First-principles data

SnCs2Te3O12 (space group R-3m) by r²SCAN → Te 5s orbital occupancy per atom 0.7, barycentre of the filled part of the Te 5s band referenced to the valence band edge Ev -9.84 eV, Te 5p orbital occupancy per atom 1.3, barycentre of the filled part of the Te 5p band referenced to the valence band edge Ev -5.67 eV, O 2p orbital occupancy per atom 5.1, barycentre of the filled part of the O 2p band referenced to the valence band edge Ev -2.27 eV
AlInAg3 (space group P21/c) by r²SCAN → Al 3p orbital occupancy per atom 2.5, occupied Al 3p band center relative to the Fermi level -3.69 eV